Calculated properties

At the PET-OMat-S (machine-learned potential) level, In₆Ga₄As₃P₃Sb₄ (space group C222) shows a longitudinal speed of sound in a polycrystal of 4.067 km/s, a transverse speed of sound in a polycrystal of 2.303 km/s and an elastic Debye temperature of 248.7 K. At the GGA-PBEsol level, V₂RuIrRh₈ (space group C2/m) shows a longitudinal speed of sound in a polycrystal of 6.461 km/s, a transverse speed of sound in a polycrystal of 3.707 km/s and an elastic Debye temperature of 516.5 K. At the GGA-PBEsol level, ordered Mo₀.₇₅W₀.₂₅Rh₂ (space group Cm) shows a longitudinal speed of sound in a polycrystal of 6.358 km/s, a transverse speed of sound in a polycrystal of 3.522 km/s and an elastic Debye temperature of 484.8 K. At the GGA-PBEsol level, Ru₄Pd₄Sb₃As (space group P4̄3m) shows a longitudinal speed of sound in a polycrystal of 4.939 km/s, a transverse speed of sound in a polycrystal of 2.307 km/s and an elastic Debye temperature of 297.7 K. At the PET-OMat-S (machine-learned potential) level, Hf3AuN (space group Pm-3m) shows a longitudinal speed of sound in a polycrystal of 4.319 km/s, a transverse speed of sound in a polycrystal of 2.270 km/s and an elastic Debye temperature of 293.7 K. At the PET-OMAD-S (machine-learned potential) level, HfZrMoZn (space group F-43m) shows a longitudinal speed of sound in a polycrystal of 4.408 km/s, a transverse speed of sound in a polycrystal of 2.079 km/s and an elastic Debye temperature of 267.2 K. At the r²SCAN level, Ta₃Pt (space group Pm3̄n) shows a longitudinal speed of sound in a polycrystal of 4.650 km/s, a transverse speed of sound in a polycrystal of 2.458 km/s and an elastic Debye temperature of 316.5 K. According to GGA-PBEsol, FeGeOS (space group P2₁2₁2₁) has a longitudinal speed of sound in a polycrystal of 5.267 km/s, a transverse speed of sound in a polycrystal of 3.113 km/s and an elastic Debye temperature of 421.7 K. According to r²SCAN, MnIrCoSi (space group Imm2) has a longitudinal speed of sound in a polycrystal of 5.717 km/s, a transverse speed of sound in a polycrystal of 2.908 km/s and an elastic Debye temperature of 419.6 K. At the GGA-PBEsol level, Zr₈NbMoGa₆ (space group I4̄2m) shows a longitudinal speed of sound in a polycrystal of 5.207 km/s, a transverse speed of sound in a polycrystal of 2.670 km/s and an elastic Debye temperature of 336.9 K. At the MACE-MPA-0 (machine-learned potential) level, SrCaSi (space group F-43m) shows a longitudinal speed of sound in a polycrystal of 4.899 km/s, a transverse speed of sound in a polycrystal of 2.913 km/s and an elastic Debye temperature of 300.9 K. According to GGA-PBEsol, IrNi3 (space group P4/mmm) has a longitudinal speed of sound in a polycrystal of 5.580 km/s, a transverse speed of sound in a polycrystal of 2.983 km/s and an elastic Debye temperature of 440.6 K. According to GGA-PBEsol, Sr₃In₃Sn₂GeH₃ (space group R3) has a longitudinal speed of sound in a polycrystal of 3.809 km/s, a transverse speed of sound in a polycrystal of 2.290 km/s and an elastic Debye temperature of 266.0 K. At the MACE-MPA-0+D3(BJ) (machine-learned potential) level, TiNiGe half-Heusler shows a longitudinal speed of sound in a polycrystal of 5.981 km/s, a transverse speed of sound in a polycrystal of 3.221 km/s and an elastic Debye temperature of 438.0 K. According to GGA-PBEsol, Ti4CoIr3As4 (space group P-43m) has a longitudinal speed of sound in a polycrystal of 5.412 km/s, a transverse speed of sound in a polycrystal of 2.756 km/s and an elastic Debye temperature of 363.2 K. At the GGA-PBEsol level, MnPt3Cu (space group Cmcm) (remark: not the ground state) shows a longitudinal speed of sound in a polycrystal of 4.471 km/s, a transverse speed of sound in a polycrystal of 2.244 km/s and an elastic Debye temperature of 312.1 K. At the WC level, Na₃TeF (space group Pm3̄m) shows a longitudinal speed of sound in a polycrystal of 4.104 km/s, a transverse speed of sound in a polycrystal of 2.474 km/s and an elastic Debye temperature of 297.5 K. According to GGA-PBEsol, La2Sc4As2S (space group Cm) has a longitudinal speed of sound in a polycrystal of 4.536 km/s, a transverse speed of sound in a polycrystal of 2.543 km/s and an elastic Debye temperature of 296.0 K. At the PET-MAD-S 1.6 (machine-learned potential) level, Ir₄InSe₈ (space group F4̄3m) shows a longitudinal speed of sound in a polycrystal of 3.329 km/s, a transverse speed of sound in a polycrystal of 1.772 km/s and an elastic Debye temperature of 206.2 K. According to r²SCAN, half-Heusler HfRhAs has a longitudinal speed of sound in a polycrystal of 4.823 km/s, a transverse speed of sound in a polycrystal of 2.399 km/s and an elastic Debye temperature of 304.0 K. According to r²SCAN, spinel CdAl2O4 (space group Fd-3m) has a longitudinal speed of sound in a polycrystal of 7.478 km/s, a transverse speed of sound in a polycrystal of 3.707 km/s and an elastic Debye temperature of 565.8 K. At the GGA-PBEsol level, NaLa₂TlSeS₃ (space group Pm) shows a longitudinal speed of sound in a polycrystal of 3.698 km/s, a transverse speed of sound in a polycrystal of 2.045 km/s and an elastic Debye temperature of 224.6 K. According to MACE-MPA-0 (machine-learned potential), B1 plutonium monoselenide has a longitudinal speed of sound in a polycrystal of 3.307 km/s, a transverse speed of sound in a polycrystal of 1.921 km/s and an elastic Debye temperature of 216.0 K. According to GGA-PBEsol, Hf₂Zr₂Pt₃Au (space group I4mm) has a longitudinal speed of sound in a polycrystal of 3.969 km/s, a transverse speed of sound in a polycrystal of 2.041 km/s and an elastic Debye temperature of 257.5 K.